Computed values

compound; space group; system; method; remark; result
Al2InScCu4S4Se4; C2, monoclinic; +1% equibiaxial strain in (100); LDA; -; theoretical band gap 0.98 eV
Ge2SeTe; -; ultrathin sheet, strained +0.75% along both in-plane axes; PET-OMAD-S (machine-learned potential); without LO-TO splitting; top optical phonon 219 cm⁻¹
Na2MnSiSe4; P-4; +1% biaxial strain in the (100) plane; TASK; -; largest spin moment on one atom 4.479 μB
Ni3Li; I4/mmm; -; PBEsol; -; volume 10.4 Å³ per atom
Fe3Pt4Co; I4/mmm, tetragonal; -; PBEsol; "not the ground state; doubtful"; volume 13.3 Å³ per atom
UPtSn; F-43m; -; r²SCAN; -; net moment 0.67 μB per atom
LaAgSeSO8; P3m1; -2.4% biaxial strain in the (0001) plane; HSE06; -; theoretical band gap 4.90 eV
Cs3RhO4; I4/mmm; -; PBEsol+DMFT; -; "largest lasting moment of a d shell in the paramagnet 0.600 μB; largest instantaneous moment of a d shell 1.491 μB; mass enhancement of the quasiparticles 1.365"
CdAlCl5; Immm; -; TM; -; volume 24.4 Å³ per atom
Mg2Cd5Te7; R3m, rhombohedral; -; HSE06; -; theoretical smallest direct gap 1.857 eV
SnZn2PbS4; Pmmm, orthorhombic; -; PET-OMat-S (machine-learned potential); -; volume 21.6 Å³ per atom
GaP5; C2/c, monoclinic; at 6 GPa; rev-vdW-DF2; -; density of states within about 0.4 eV of the Fermi level 0.260 states/eV per atom
LiGe2P3; Cc, monoclinic; -; r²SCAN; -; volume 20.3 Å³ per atom
InMnSrP; P4/nmm, tetragonal; -; EV93; -; "density of states within about 0.2 eV of the Fermi level 0.713 states/eV per atom; spin polarisation near the Fermi level -3.87 %; largest spin moment on one atom 3.630 μB"
Sr4PbSeI2; P2/m; -; r²SCAN; -; "density 4.759 g/cm³; mean distance to the nearest neighbour 3.284 Å; lattice constant a 8.155 Å; lattice constant b 4.799 Å; lattice constant c 8.409 Å; β of the conventional cell 109.3 °"
TaHgAgLiTe4; P222, orthorhombic; -; HSE06; doubtful: it includes the strain energy of another functional's geometry; energy of formation -0.37 eV per atom